Computed values

r²SCAN run on amorphous quaternary In-W-Zn-O oxide, In:W:Zn = 3:1:2 by atom count (remark: a learned potential made the glass; not checked against measurements) finished: fraction of 4-fold coordinated W atoms = 3 %, fraction of 5-fold coordinated W atoms = 35 %, fraction of 6-fold coordinated W atoms = 62 %